{"compound": "ScHfCu", "space_group": "P4/nmm", "method": "PET-MAD-S 1.6 (machine-learned potential)", "V/N [Å^3/atom]": 19.1}
{"compound": "TiMo8", "space_group": "C2/m", "system": "(010) surface, 4.4 Å thick film", "method": "hybrid DFT (HSE06)", "calculated band gap Eg [eV]": 0.00}